First-principles data

BaCaSi₂ in Amm2 by r²SCAN => per-atom electron population of the occupied Ba(5p) states 6.0, DOS-weighted average of E − EF over occupied Ba 5p states -13.85 eV, per-atom electron population of the occupied Si(3p) states 3.6, DOS-weighted average of E − EF over occupied Si 3p states -2.54 eV
MgPo₂Rb₂ in Ibam by r2SCAN+rVV10 => Mg–Po nearest-neighbor distance 2.89 angstrom, Rb–Po nearest-neighbor distance 3.72 angstrom
MnSe₅Zn₄ in R3m by r²SCAN => cell volume per atom 23.2 Å^3/atom
CsF₁₁Sb₂ in P2₁/c by r²SCAN => per-atom electron population of the occupied Cs(5p) states 6.0, occupied Cs 5p band center relative to the valence band maximum -2.92 eV, per-atom electron population of the occupied Sb(5s) states 0.6, occupied Sb 5s band center relative to the valence band maximum -6.62 eV, per-atom electron population of the occupied Sb(5p) states 0.8, occupied Sb 5p band center relative to the valence band maximum -3.30 eV
Ag2Mn3Br8 in R-3m by r2SCAN+U+rVV10 shifted to the HSE06 gap => n(0) 1.99, high-frequency relative permittivity 3.95, real refractive index (589 nm) 2.04, zero-frequency electronic birefringence Δn(0) 0.027, birefringence at 589 nm 0.031, Abbe number Vd 26
CDyN₂O₂Tm in P3m1 by r²SCAN => conduction-band effective mass 0.71 m_0
In₂Na₂SeTe₃ in C2 by r2SCAN+rVV10 => per-atom electron population of the occupied In(5s) states 1.1, occupied In 5s band center relative to the valence band maximum -5.66 eV, per-atom electron population of the occupied In(5p) states 1.7, per-atom electron population of the occupied Te(5s) states 1.7, occupied Te 5s band center relative to the valence band maximum -10.20 eV, per-atom electron population of the occupied Te(5p) states 4.6
C2H2Cl2Cu2N3 in Pnna by r2SCAN+rVV10 => per-atom electron population of the occupied Cu(3d) states 9.5, occupied Cu 3d band center relative to the valence band maximum -1.88 eV, per-atom electron population of the occupied C(2p) states 2.5, occupied C 2p band center relative to the valence band maximum -6.61 eV, per-atom electron population of the occupied N(2p) states 3.6, occupied N 2p band center relative to the valence band maximum -6.09 eV
Al₃Ti₂V in Cmmm by r²SCAN => unscreened plasma frequency 3.09 eV, Fermi-surface rms average of vF 3.39 ×10⁵ m/s, bulk resistivity × electron mean free path 19.3 ×10⁻¹⁶ Ω m², lowest Drude plasma frequency 2.63 eV, Drude plasma energy (maximum over directions) 3.45 eV, product of bulk resistivity and mean free path (ρ0λ) along the optimal axis 17.1 ×10⁻¹⁶ Ω m²
C₁₀H₄Cl₄N₂O₂ in C2/c by r2SCAN+rVV10 => electric field gradient Vzz at O 14.1 ×10²¹ V/m², (Vxx − Vyy)/Vzz at the O site 0.26, magnitude of CQ(O) 8.75 MHz, highest nuclear quadrupole resonance frequency of oxygen 2.59 MHz, electric field gradient Vzz at N -7.96 ×10²¹ V/m², (Vxx − Vyy)/Vzz at the N site 0.06
Ni₃RhY₄ in Pmm2 by r²SCAN (remark: metallic, and in good metals electrons carry most of the heat) => bulk modulus divided by modulus of rigidity 3.25, longitudinal wave speed cL 4.30 km s⁻¹, shear wave velocity 2.01 km s⁻¹, Debye velocity 2.26 km s⁻¹, θD 246 K, minimum lattice thermal conductivity κ_min 0.62 W/mK
C₆H₆AgClN₄O₄ in P1̄ by r2SCAN+rVV10 => per-atom electron population of the occupied N(2p) states 3.4, occupied N 2p band center relative to the valence band maximum -5.91 eV, per-atom electron population of the occupied H(1s) states 0.6, occupied H 1s band center relative to the valence band maximum -7.74 eV, per-atom electron population of the occupied Cl(3p) states 1.4, occupied Cl 3p band center relative to the valence band maximum -8.83 eV